Computed values

* AsBe2Cs3S2 (space group C2/m, #12): HSEsol net magnetization 0.0 μB/atom
* In4Sb3Se (space group I-42m, #121): r2SCAN+rVV10 net magnetization 0.0 μB/atom
* CuCd2AlTe4 (space group I-4): r2SCAN+rVV10 net magnetization 0.0 μB/atom
* LiMgMnIn13GaAs16 (space group P1): r2SCAN+rVV10 (remark: the magnetic order is undecided) net magnetization 0.1 μB/atom
* Al16Mg8O31 (space group R3m, #160): r2SCAN meta-GGA net magnetization 0.0 μB/atom
* As4BaRe6Ta16 (space group P4/mmm, #123): r2SCAN+rVV10 net magnetization 0.0 μB/atom
* Hf3N6Na2Sc6 (space group P63/mmc, #194): r2SCAN+rVV10 (remark: the magnetic order is undecided) net magnetization 0.0 μB/atom
* OSc3 (space group P-3m1, #164): SCAN (remark: the magnetic order is undecided) net magnetization 0.0 μB/atom
* FeO6Sr2Ti (space group R-3m, #166): r2SCAN+U net magnetization 0.4 μB/atom
* TiVN (space group P4/nmm): r2SCAN meta-GGA net magnetization 0.0 μB/atom
* Al8BeCo3O16 (space group P63mc, #186): r2SCAN+U (remark: the magnetic order is undecided) net magnetization 0.1 μB/atom
* Cs2Ba4Ag2Au21 (space group C2/m): r2SCAN meta-GGA net magnetization 0.0 μB/atom
* LiCa2AsSe (space group P63/mmc): r2SCAN+rVV10 net magnetization 0.0 μB/atom
* C3Ga2Ge4Ti4V2 (space group C2/c, #15): DFT (PBEsol) net magnetization 0.0 μB/atom
* O2Pb3Y2 (space group I4/mmm, #139): r2SCAN meta-GGA net magnetization 0.0 μB/atom
* Y8Bi7Te9 (space group P-4m2): r2SCAN meta-GGA net magnetization 0.0 μB/atom